hydroxylated α-cristobalite SiO₂(101) with 4.9 single silanols per nm², reaction O-Y(C5H5)2* + O3 → O-Y(C5H5)(C5H5O3)* (oxidant's insertion; following O-H* + YCp3 → O-Y(C5H5)2* + CpH; the grafted Y is bonded to one O and one OH of the surface), 1.63 nm² simulation cell by r²SCAN+rVV10 → zero-point vibrational contribution to the activation energy out of the adsorbed precursor state 0.00 eV, zero-point energy correction to the transition-state energy relative to the separated reactants 0.06 eV, change in the pre-reaction adsorption energy on including ZPE 0.06 eV, zero-point vibrational contribution to the energy of reaction, with the separated reactants as the zero of energy and the product as the final state 0.12 eV
hydroxylated wurtzite ZnO(0001) with 5.6 bridging OH/nm², reaction O-Sn(NMe2)3* + H2O → O-Sn(NMe2)2(OH)* + HNMe2 (co-reactant's ligand exchange; following O-H* + Sn(NMe2)4 → O-Sn(NMe2)3* + HNMe2; the grafted Sn is bonded to one O and one OH of the surface), 1.08 nm² simulation cell by r²SCAN+rVV10 (remark: the polar slab has an unscreened field) → zero-point vibrational contribution to the activation energy out of the adsorbed precursor state -0.13 eV, zero-point energy correction to the transition-state energy relative to the separated reactants 0.00 eV, change in the pre-reaction adsorption energy on including ZPE 0.13 eV, ZPE correction to the reaction energy, separated reactants → separated products 0.12 eV
(0001) surface of GaN with an F : top-Ga ratio of 3 : 4, etch step *GaF + *N + HF(g) + H2O(g) → *GaF-F + *N-H + H2O(g), where F is shared with Ga (HF splitting its H-F bond over GaF and N, with H2O as the proton's relay), one N at the site coordinated before the step to Ga at 1.95, 1.97, 1.98 and 1.99 Å, 1.05 nm² simulation cell by r²SCAN+rVV10 (remark: other bonds change too; the polar slab has an unscreened field; the saddle covers only a later part of the step) → ZPE correction to Ea (from the adsorbed state) -0.10 eV, zero-point energy correction to the transition-state energy, relative to the separated reactants 0.12 eV
TiN(100) surface, no adsorbates or surface termination groups, reaction TiCl4 → TiCl3* + Cl* (dissociative adsorption), 1.16 nm² simulation cell by r²SCAN+rVV10 (remark: a structure isn't fully relaxed) → zero-point vibrational contribution to the activation energy out of the adsorbed precursor state -0.03 eV, zero-point energy correction to the transition-state energy relative to the separated reactants 0.03 eV, zero-point vibrational contribution to the energy of reaction, with the separated reactants as the zero of energy and the product as the final state 0.04 eV
H-terminated diamond(111) with a single H on every uppermost C atom, etch step (*C)3CH + NF2(g) → (*C)3C• + NHF2(g) (NF2• taking H), lateral cell size: 0.88 nm² by r²SCAN+rVV10 (remark: a state is metallic, and so sensitive to the k-mesh) → barrier ZPE correction (referenced to the adsorbed initial state) -0.14 eV, ZPE(adsorbed reactant state) − ZPE(separated reactants) 0.02 eV
HfF₄(100) surface, ligand transfer F* + SnCl4 → Cl* + SnFCl3, which hands Cl to a top Hf atom (originally bonded to 6 F), in-plane supercell area: 1.52 nm2 by r²SCAN+rVV10 → ZPE correction to Ea (from the adsorbed state) 0.00 eV, zero-point energy correction to the transition-state energy, relative to the separated reactants 0.03 eV, ZPE contribution to the adsorption energy of the unreacted adsorbed state 0.03 eV, ZPE correction to the reaction energy (separated reactants → separated products) 0.00 eV
LiF(100) surface, ligand transfer F* + SiI4 → I* + SiFI3, which hands I to a top Li atom (originally bonded to 5 F), in-plane supercell area: 1.18 nm2 by r²SCAN+rVV10 → ZPE correction to Ea (from the adsorbed state) 0.02 eV, zero-point energy correction to the transition-state energy, relative to the separated reactants 0.02 eV, ZPE contribution to the adsorption energy of the unreacted adsorbed state 0 eV
W(110) with an ordered (2×1) O adlayer in triply coordinated sites at θ = 1/2, reaction NH3 → NH2* + H* (dissociative adsorption), 1.13 nm² simulation cell by r²SCAN+rVV10 → zero-point vibrational contribution to the activation energy out of the adsorbed precursor state -0.19 eV, zero-point energy correction to the transition-state energy relative to the separated reactants -0.06 eV, change in the pre-reaction adsorption energy on including ZPE 0.13 eV, zero-point vibrational contribution to the energy of reaction, with the separated reactants as the zero of energy and the product as the final state -0.01 eV
otherwise clean GaAs(111)A 2×2 surface, reaction C(CH3)3* → H* + CH2C(CH3)2(g) (β-hydride elimination; the group's β H atom goes to a surface As atom that is bonded to its site) at two bonded surface atoms (Ga-C(CH3)3 and bare As), 1.66 nm² simulation cell by r²SCAN+rVV10 → ZPE correction to the barrier -0.19 eV, ΔE_ZPE of the reaction, with the products at infinite separation -0.14 eV
Si(100)-2×1 surface with one OH and one H per dimer and all OH groups aligned on one side of the row, reaction O-H* + O-Zr(C5H5)(NMe2)2* → (O)2Zr(C5H5)(NMe2)* + HNMe2 (later ligand exchange; following O-H* + ZrCp(NMe2)3 → O-Zr(C5H5)(NMe2)2* + HNMe2; the grafted Zr is bonded to one O of the surface), computational cell spanning 1.18 nm^2 by r²SCAN+rVV10 → zero-point energy correction to the activation energy 0.04 eV
GaF₃ (011̄2) with one GaF₃ unit added, ligand transfer F* + Hacac → acac* + HF, which hands acac to the added Ga atom (originally bonded to 6 F), in-plane supercell area: 2.01 nm2 by r²SCAN+rVV10 → ZPE correction to Ea (from the adsorbed state) -0.14 eV, zero-point energy correction to the transition-state energy, relative to the separated reactants -0.10 eV, ZPE contribution to the adsorption energy of the unreacted adsorbed state 0.04 eV
bare MgO(100), reaction AlMe3 → AlMe2* + Me* (dissociative adsorption), 1.41 nm² cell by r²SCAN+rVV10 → zero-point vibrational contribution to the activation energy out of the adsorbed precursor state -0.06 eV, zero-point energy correction to the transition-state energy relative to the separated reactants -0.04 eV, change in the pre-reaction adsorption energy on including ZPE 0.02 eV, zero-point vibrational contribution to the energy of reaction, with the separated reactants as the zero of energy and the product as the final state -0.03 eV
Ge(001) surface with a 2×1 surface unit cell and H termination, reaction SiH2Cl2(g) + H* → SiH2Cl* + HCl(g) (exchange with a surface group; the molecule's Si atom gives one of its own H atoms to the leaving group, and takes the surface's) at a surface Sn atom next to Ge, 2.56 nm² simulation cell by r²SCAN+rVV10 → zero-point vibrational contribution to the activation energy out of the adsorbed precursor state -0.06 eV, zero-point energy correction to the transition-state energy relative to the separated reactants -0.04 eV, change in the pre-reaction adsorption energy on including ZPE 0.02 eV, ZPE correction to the reaction energy, separated reactants → separated products -0.03 eV
bare α-Al2O3(0001), reaction Ta(NMe2)5 → Ta(NMe2)4* + NMe2* (dissociative adsorption), computational cell spanning 1.37 nm^2 by r²SCAN+rVV10 → ZPVE correction to ΔE‡ referenced to the adsorbed reactants -0.06 eV, zero-point energy correction to the transition-state energy relative to the separated reactants -0.07 eV, vibrational zero-point contribution to the adsorption energy ΔE_ads in the pre-reaction complex -0.02 eV, zero-point correction to the overall reaction energy from separated reactants to product -0.02 eV
amorphous HfO2 with 6.7 F per nm², ligand transfer F* + B(CH3)3 → CH3* + BF(CH3)2, which hands CH3 to a top Hf atom (originally bonded to 5 F and 1 O), 1.19 nm² cell by r²SCAN+rVV10 (remark: one patch of a glass that a learned potential made; the surface is metastable, as it has a lower form) → ZPE correction to Ea (from the adsorbed state) -0.04 eV, zero-point energy correction to the transition-state energy, relative to the separated reactants 0.05 eV, ZPE contribution to the adsorption energy of the unreacted adsorbed state 0.09 eV, ZPE correction to the reaction energy (separated reactants → separated products) -0.02 eV